Computed values

compound	symmetry	functional	ΔEf [eV per atom]	experiment
CsAuSe3	C2/c, monoclinic	r²SCAN+rVV10	-0.6	-
La6FeGe2S14	P3, trigonal	r²SCAN	-1.9	-
BaC2O4·H2O	C2/m, monoclinic	r²SCAN	-1.7	-
CuNi2O4	Fd-3m, cubic	r²SCAN	-1.0	-
BaCuSi2O6	I4/mmm, tetragonal	r²SCAN	-2.7	-
La3AlTiS7	P6_3, hexagonal	r²SCAN	-2.1	-
LaCrOS2	Pnma, orthorhombic	r²SCAN	-2.3	-
Ba2TiO4	I4/mmm, tetragonal	r²SCAN	-3.3	Ba2TiO4 (monoclinic, P21/c): formation enthalpy = -2233.4 kJ/mol (298 K)
InSbS3	C2/m, monoclinic	r²SCAN+rVV10	-0.5	-
CuMnAsO6	P-31c, trigonal	r²SCAN+U	-1.3	-
In2TeS4	I4/m, tetragonal	r²SCAN+rVV10	-0.5	-
SrCr(PO4)2	C2/m, monoclinic	r²SCAN+U	-2.7	-
NaCu4As2	R-3m	r²SCAN	-0.2	-
klockmannite CuSe	P63/mmc	r²SCAN	-0.2	formation enthalpy = -39.5 kJ/mol (α, 298 K)
RbCeSe2	R-3m, rhombohedral	r²SCAN+rVV10	-2.0	-
Li(NH3)I	Cmc2_1, orthorhombic	r²SCAN+rVV10	-0.8	-
RbInW2O8	P-3m1	r²SCAN	-2.2	-
GaTaF6	Fm-3m, cubic	r²SCAN	-3.0	-
alpha-Cs3Sb2Cl9	P-3m1	r²SCAN+rVV10	-1.7	-
Ca3V2O7	Cm	r²SCAN+U	-3.0	-
AuRhS2	R-3m, rhombohedral	r²SCAN	-0.5	-
Pr5As2O10Cl	C2/m, monoclinic	r²SCAN	-3.0	-
HfGeTe4	Cmc21	r²SCAN+rVV10	-0.5	-
InSeS	P2_1/c, monoclinic	r²SCAN+rVV10	-0.5	-